crystal; system; method; remark; result
Pca2_1 ZrO2 (001) slab in vacuum (6 cation layers); polar axis c, 1×2 cell, with 2 × (OH⁻ added on the positive face and H⁺ added on the negative face), doped with 1 N for O and 1 F for O per 53 Å² cell, dopants in the middle layers; one-shot HSE06 on r2SCAN+rVV10 orbitals and geometries; "not checked against measurements; sensitive to the arrangement of H; the k-mesh can miss a band edge"; "IE (positive polar face) 6.82 eV; IP on the negative side of the polarization 6.04 eV; electron affinity of the positive polar surface 2.25 eV; P− surface electron affinity 1.47 eV; calculated band gap (counting any surface states) 4.57 eV"
a free-standing (-111) film of 6 cation layers cut from monoclinic (P21/c) Hf0.5Zr0.5O2; Hf and Zr in alternate planes, 2×1 cell, bare, doped with 2 La for Hf and 1 O vacancy per 88 Å² cell, dopants in the second cation layer; r2SCAN+rVV10; "not checked against measurements; the k-mesh can miss a band edge"; "ionization energy of the surface near the dopants 6.65 eV; ionisation energy of the far face 6.82 eV; EEA at the dopant-side face 3.09 eV; EA (far face) 3.27 eV; calculated band gap (counting any surface states) 3.56 eV"
unsupported 6-cation-layer ZrO2 (101) slab cleaved from the tetragonal P42/nmc phase; Miller indices referred to a 3.6 × 3.6 × 5.2 Å cell, clean surfaces, 1 Mg substituting for Zr and 1 O vacancy per 45 Å² cell, dopants in the central layers; r2SCAN+rVV10; "not checked against measurements; the doped film is only metastable; the k-mesh can miss a band edge"; "ionisation energy I measured to the upper of the slab's two vacuum levels 7.16 eV; IE (lower-E_vac face) 6.81 eV; electron affinity referenced to the higher of the slab's two vacuum levels 2.95 eV; electron affinity of the surface with the lower vacuum level 2.60 eV; calculated band gap (counting any surface states) 4.21 eV"
unsupported 6-cation-layer HfO2 (110) slab cleaved from the tetragonal P42/nmc phase; reference cell for hkl: 3.6 × 3.6 × 5.2 Å, adsorbate loading per face: 2 NH3 per 26 Å²; HSE06 on r2SCAN+rVV10 geometries; "not checked against measurements; it may have no barrier to the lower form; sensitive to the arrangement of H; only metastable; the k-mesh can miss a band edge"; "two-surface average ionization energy (IE) 5.48 eV; EA (average of both surfaces) 0.68 eV; calculated band gap (counting any surface states) 4.80 eV"
freestanding 6-cation-layer (100) slab cleaved from bulk C2/m β-Ga2O3; 2×1 periodicity, unpassivated, Al substituted for Ga at 1 per 35 Å² cell in cation layer 1 from the surface, orientation indexed to a = 12.2 Å, b = 3.0 Å, c = 5.8 Å; r2SCAN+rVV10; "not checked against measurements; the k-mesh can miss a band edge"; "ionization energy of the surface near the dopants 7.30 eV; ionisation energy of the far face 7.35 eV; EEA at the dopant-side face 4.34 eV; EA (far face) 4.39 eV; calculated band gap (counting any surface states) 2.95 eV"
freestanding ZrO2 membrane with (001) faces and 6 cation layers, derived from the antipolar orthorhombic Pbca polymorph; clean film indexed on a 10.1 × 5.3 × 5.1 Å cell, 1 Ti_Zr per 53 Å² surface supercell, dopants just beneath the outermost cation layer; one-shot HSE06 on r2SCAN+rVV10 orbitals and geometries; "not checked against measurements; includes a lasting rearrangement of the host; the k-mesh can miss a band edge"; "ionization energy of the surface near the dopants 8.10 eV; ionisation energy of the far face 7.39 eV; EEA at the dopant-side face 3.37 eV; EA (far face) 2.66 eV; calculated band gap (counting any surface states) 4.74 eV"
Pca2_1 ZrO2 (111) slab in vacuum (6 cation layers); c-polarized, +P face with 1 extra OH⁻ and −P face with 1 extra H⁺, doped 2 Y for Zr with 1 O vacancy per 46 Å² cell, dopants at the +P surface; one-shot HSE06 on r2SCAN+rVV10 orbitals and geometries; "not checked against measurements; includes a lasting rearrangement of the host; sensitive to the arrangement of H; the k-mesh can miss a band edge"; "IE (positive polar face) 6.69 eV; IP on the negative side of the polarization 7.05 eV; electron affinity of the positive polar surface 1.19 eV; P− surface electron affinity 1.55 eV; calculated band gap (counting any surface states) 5.51 eV"
a free-standing (-111) film of 6 cation layers cut from monoclinic (P21/c) Hf0.5Zr0.5O2; Hf and Zr in alternate planes, bare, doped with 2 Sc for Hf and 1 O vacancy per 44 Å² cell, dopants in the middle layers; one-shot HSE06 on r2SCAN+rVV10 orbitals and geometries; "not checked against measurements; the k-mesh can miss a band edge"; "ionisation energy I measured to the upper of the slab's two vacuum levels 7.64 eV; IE (lower-E_vac face) 7.49 eV; electron affinity referenced to the higher of the slab's two vacuum levels 2.73 eV; electron affinity of the surface with the lower vacuum level 2.57 eV; calculated band gap (counting any surface states) 4.92 eV"